- chlorinated rutile TiO2(110), with 2.6 terminal Cl and 2.6 bridging Cl per nm²: r2SCAN+rVV10 (remark: this level lies at the slab's back; a thin slab's edges, which may be those of its other face) vacuum-aligned conduction band minimum -6.14 eV